Within HSE06 hybrid DFT, Pt incorporated on the Al sublattice (Pt(Al)) in wurtzite aluminium nitride in P6₃mc, #186 (charge -2, spin 1/2, about C1 symmetry, nucleus: Al with 4 N at 1.88 to 1.89 Å, 5.08 Å from the atom with the most spin) (remark: the isotropic part lacks core polarization) is found to have a ²⁷Al principal hyperfine constant Aii (smallest in magnitude) of 7.28 MHz, a ²⁷Al principal hyperfine constant Aii (middle in magnitude) of 7.32 MHz and a principal ²⁷Al hyperfine coupling of largest magnitude of 9.78 MHz.